First-principles data

HSE06 at r2SCAN's lattice gives C on Al's site next to Y on Al's site in alpha-Al2O3 [R-3c] (charge +2, C1 symmetry, local vibrational mode: the 3rd highest of 3, mostly of atoms other than the defect's C) (remark: its lab check passed, but had no case like this) a harmonic vibrational frequency of 1090 1/cm.
RPBE//r2SCAN+rVV10 predicts that the reaction O-Al(NMe2)2* + NH3 → O-Al(NH2)(NMe2)* + HNMe2 (co-reactant's ligand exchange; following O-H* + Al(NMe2)3 → O-Al(NMe2)2* + HNMe2; the grafted Al is bonded to one O and one OH of the surface) on α-cristobalite SiO2(101) with a single-silanol surface concentration of 4.9 × 10¹⁴ cm⁻² (1.63 nm² cell) (remark: not checked against measurements) has a reaction energy from separated reactants to separated products of 0.37 eV, a ΔE_rxn (separated reactants → separated products, best site found) of -0.28 eV, a net energy change for adsorption plus surface reaction, starting from separated reactants and excluding product desorption of -0.86 eV and an energy required to desorb the gaseous product of 1.22 eV.
rev-vdW-DF2 predicts that SiH3N(CH3)2 adsorbed on Si-terminated PtSi(011) (axes b < a < c) precovered with 3.8 PF3 per nm² (1.58 nm² cell) (remark: this method missed its lab check on clean surfaces; the layer rearranges into a lower form than its reference) has a surface binding energy of the adsorbate, E_b (negative if bound) of -1.37 eV and a shift in adsorption energy vs. the clean surface (positive if weaker) of 0.02 eV.
HISS predicts that Pt_Si–Ge_Si in Si (net spin 0 μB at charge 0 and 1 μB at charge -1) (remark: the spin is unsure; the pair isn't bound at some charges; the carrier changes its orbital on the way; such barriers missed their lab check, and real ones can be far lower) has a Marcus-theory energy barrier to electron capture, initial charge 0 of 0.06 eV.
rev-vdW-DF2 predicts that the reaction Ru(EtCp)2(g) + 5/6 [AlH(CH3)2]3(g) → RuAl(s) + 3/2 AlH2(CH3)(g) + 2 cyclo[C(CHCH3)CHCHCHCH](g) + 7/4 C2H4(g) + 5/2 H2(g) (remark: this method missed its lab check, putting depositions too far uphill) has a ΔE_elec of reaction of 5.37 eV, a reaction free energy at 200 °C with each gas at 1 bar of 0.57 eV, a reaction free energy at 300 °C with each gas at 1 bar of -0.27 eV and a reaction free energy at 400 °C with each gas at 1 bar of -1.10 eV.
r2SCAN ΔSCF on r2SCAN+rVV10 geometries gives a surface Ga atom (bonded to 3 O, and to F of the adsorbate; 0.1 Å below the adsorbate-free surface's top heavy atom; one of 3 alike) beside intact adsorbed MoF6 on bare (010) β-Ga2O3 (coverage 0.73 per nm²) (remark: its lab check passed, but had no case like this; the surface is metastable, as it has a lower form; partly dissociated, with a bond stretched by over 18%; at best metastable, as a reacted form is lower; a bond of the surface opens) a XPS chemical shift of Ga 2p3/2 from the substrate component of -0.09 eV, an initial-state contribution to the Ga 2p3/2 core-level shift relative to the substrate peak of -0.27 eV and a Ga 2p3/2 XPS shift due to final-state effects, measured from the substrate's own peak of 0.18 eV.
HISS predicts that Ge on Si's site near the interface of pseudomorphic Si0.75Ge0.25 on Si(001) (3.4 Å into the Si from interface 1, at a site bonded to 4 Si) (remark: one site in one model; shallow levels aren't counted) has a stable charge state q for E_F anywhere in the Si0.75Ge0.25 band gap of 0.00 e.
r2SCAN+rVV10//rev-vdW-DF2 gives Mo(CH2CHCHCH2)3* → Mo(CH2CHCHCH2)2* + CH2CHCHCH2* on Mo(110) precovered with 11.4 O atoms/nm² (1.75 nm² cell) (remark: the same calculation in rev-vdW-DF2 missed its lab check on clean surfaces' barriers; the layer has a lower arrangement that the search missed; the barrier may be far too high, as the path may not begin at the reactant's lowest pose; the layer rearranges into a higher form than its reference, and a lower one may exist; only an estimate, as no saddle converged) an E_TS − E_IS, with the adsorbed reactant as initial state of 1.98 eV.
rev-vdW-DF2 predicts that InMe3 adsorbed on bare Cu(110) (coverage 0.93 per nm², reacted: split into InCH3 (on Cu) and 2 × CH3 (on Cu), 2 In-C bonds opened) (remark: the same calculation in r2SCAN+rVV10 missed its lab check) has a reactive chemisorption energy, gas-phase reference (negative = exothermic) of -2.32 eV.
ωB97M-V//ωB97X-D3(BJ) predicts that gaseous CoCp(CO)(OH2) (name: aqua(carbonyl)(cyclopentadienyl)cobalt) (remark: a ground state's spin is unsure; spin-contaminated) has a contribution of carbon 2p atomic orbitals to the molecular orbital that loses an electron on vertical ionization of 46 %, a contribution of cobalt 3d atomic orbitals to the molecular orbital that loses an electron on vertical ionization of 41 % and an RMS radius of the vertically ionized orbital of 1.8 Å.
B3LYP-D4/C-PCM gives the intermediate in the aqueous cleavage of the Si-N bond of Si(OH)3-NH2 (a cluster model of silicon nitride) by HF2⁻ (2 further explicit waters, etchant at 1 mol/L, associative path; at this point: adduct) a Si–N distance to the leaving group of 1.929 Å, a Si-F bond length (entering group) of 1.719 Å and a ∠(new ligand–central atom–leaving group) of 180 deg.
harmonic transition-state theory on optB88-vdW//rev-vdW-DF2 gives the reaction Ni(CH3C(CH2)CH3)Cl* → NiCl* + CH3C(CH2)CH3* on Al-terminated NiAl(100) (remark: the same calculation in rev-vdW-DF2 missed its lab check on barriers; a bond is so stretched that an adsorbate may be little more than its pieces; the barrier may be too low, as DFT didn't follow the whole path) a log10 of the forward rate constant in s⁻¹ at 200 °C of 6.7, a log10 of the forward rate constant in s⁻¹ at 300 °C of 7.9 and a log10 of the forward rate constant in s⁻¹ at 400 °C of 8.6.